Computed values

Formula	Space group	Theory	Result
KPtPaS<sub>3</sub>	#63	DFT-r2SCAN	nearest neighbours (Pt–S) 2.41 Å; nearest neighbours (Pa–S) 2.70 Å; nearest neighbours (K–S) 3.21 Å
Sr<sub>2</sub>NH	#166	DFT-r2SCAN	mean Bader charge (Sr) 1.39 e; mean Bader charge (N) -1.99 e; mean Bader charge (H) -0.80 e
LaPtZn	#189	DFT-r2SCAN	plasma frequency 3.70 eV; rms Fermi velocity 3.93 ×10⁵ m/s; resistivity times mean free path 15.4 ×10⁻¹⁶ Ω m²; lowest plasma frequency 3.25 eV; highest plasma frequency 4.47 eV; resistivity times mean free path along best axis 10.7 ×10⁻¹⁶ Ω m²
Mg3NbPt4	P4/mmm	DFT-r2SCAN	calculated band gap 0.0 eV
FeMgO6Si2	C2/c, no. 15	r²SCAN+U	nearest neighbours (Si–O) 1.59 Å; nearest neighbours (Mg–O) 2.02 Å; nearest neighbours (Fe–O) 2.06 Å
Gd2CBr2	P-3m1	r²SCAN+rVV10	effective density of valence states at 300 K 1e+20 per cm³; distance to the next valence band of its spin 0.00 eV; distance to the valence top of the other spin 0.16 eV
PtCu	#187	DFT-r2SCAN	resistivity times mean free path along worst axis 13.9 ×10⁻¹⁶ Ω m²
Pt<sub>2</sub>CuSn	#59	DFT-r2SCAN	mean Bader charge (Pt) -0.70 e; mean Bader charge (Cu) 0.34 e; mean Bader charge (Sn) 1.06 e
Zr<sub>6</sub>VAs<sub>2</sub>	#189	DFT-r2SCAN	electrons per atom (filled shells, As 4p) 3.8; band centre from the Fermi level (filled shells, As 4p) -3.86 eV
BrI2Pd	Pmmn, no. 59	DFT-HSE06	calculated band gap 0.0 eV
CuPtAsS<sub>2</sub>	#36	DFT-r2SCAN	mean Bader basin volume (Cu) 13.0 Å³; mean Bader basin volume (Pt) 18.0 Å³; mean Bader basin volume (As) 16.1 Å³; mean Bader basin volume (S) 20.2 Å³
Er<sub>5</sub>CoSb<sub>2</sub>	#62	r²SCAN+rVV10	electrons per atom (filled shells, Sb 5p) 3.8; band centre from the Fermi level (filled shells, Sb 5p) -3.22 eV
BaNb<sub>2</sub>F<sub>12</sub>	#1	DFT-r2SCAN	mean Bader charge (Ba) 1.80 e; mean Bader charge (Nb) 3.15 e; mean Bader charge (F) -0.67 e
CaYS2	P4/mmm	DFT-r2SCAN	bulk modulus 81 GPa
Li<sub>4</sub>Ni<sub>2</sub>OF<sub>7</sub>	#8	r²SCAN+U	nearest neighbours (Li–F) 1.88 Å; nearest neighbours (Ni–O) 1.89 Å
La<sub>8</sub>GaGe<sub>5</sub>	#82	DFT-r2SCAN	magnetic moment 0.0 μB per atom
SrUO<sub>2</sub>N	#140	r²SCAN shifted to the HSE06 gap	refractive index at long wavelengths 2.19; electronic permittivity 4.79; refractive index at 589 nm 2.25; birefringence at long wavelengths 0.371; birefringence at 589 nm 0.412; Abbe number 28
NbCr<sub>2</sub>P	#63	DFT-r2SCAN	reflectance (450 nm) 53 %; reflectance (550 nm) 52 %; reflectance (633 nm) 55 %; reflectance (650 nm) 54 %
K<sub>2</sub>TlRhCl<sub>6</sub>	#148	r²SCAN+rVV10	formation energy -1.5 eV per atom
LaCuZn<sub>11</sub>	#12	DFT-r2SCAN	plasma frequency 5.25 eV; rms Fermi velocity 8.34 ×10⁵ m/s; resistivity times mean free path 15.9 ×10⁻¹⁶ Ω m²; lowest plasma frequency 4.43 eV; highest plasma frequency 6.41 eV; resistivity times mean free path along best axis 11.6 ×10⁻¹⁶ Ω m²
Sr<sub>2</sub>Pt<sub>7</sub>O<sub>18</sub>	#2	DFT-r2SCAN	volume 12 Å³ per atom
LuPtIn	P-62m	DFT-r2SCAN	calculated band gap 0.0 eV
Ca<sub>2</sub>CrF<sub>8</sub>	#2	r²SCAN+U	Curie Weiss temperature 7.4 K
C<sub>14</sub>H<sub>10</sub>O<sub>6</sub>S	#11	DFT-HSE06	calculated band gap 3.9 eV